Simulation summary

According to r²SCAN+rVV10, the (102) face of Ag<sub>2</sub>CdGeSe<sub>4</sub> in I-4 has an E<sub>surf</sub> of 0.50 J m⁻².